Computed values

When L12 TiIr3 in Pm-3m is calculated with PET-OMAD-S (machine-learned potential), the compression modulus is 295 GPa.